DFT results

Calculations on trigonal ScRh3Ir2 (No. 164) with r²SCAN yield a decomposition energy (negative if stable) of 15 meV/atom and a DOS(EF) of 0.79 per eV per atom.
Calculations on orthorhombic GeP2S (No. 31) with r2SCAN+rVV10 yield a decomposition energy (negative if stable) of 49 meV/atom.